Calculated properties

Q: What does r2SCAN+rVV10 give for Fe₂K₂SeS₃ (P1, triclinic)?
A: The n-type DOS effective mass is 4.7 m₀, the CB effective density of states at 300 K is 2.6e+20 per cm³, the energy separation to the next conduction band of the same spin is 0.04 eV, the E_CBM(opposite spin) − E_CBM is 0.01 eV, the effective mass (holes) is 1.3 m₀ and the density-of-states mass m_d* for holes is 2.0 m₀.

Q: What does r2SCAN+SOC give for PbK₂Cl₂F₂ (I4/mmm, tetragonal)?
A: The energy separation of the spin-split valence bands is 0.00 meV, the VB spin-splitting coefficient α is 0.00 eV Å, the SOC-induced conduction-band spin splitting is 0.00 meV and the conduction-band spin-splitting constant α is 0.00 eV Å.

Task: estimate the r2SCAN+rVV10 shifted to the HSE06 gap result for Na2TlSbCl6 (R3).
Answer: threshold energy for direct absorption of 1 per micrometer 4.17 eV, theoretical energy difference ΔE (absorption onset minus band gap) 0.10 eV, threshold energy for direct absorption of 10 per micrometer 4.23 eV, direct-transition absorption coefficient α(589 nm) 0.00 per μm and photovoltaic efficiency limit of a 0.5 μm film from direct optical transitions 0.0 %

Task: estimate the DFT-r2SCAN result for Zn₂TlF₅ (Cmcm, orthorhombic).
Answer: V/N 14.1 Å³ per atom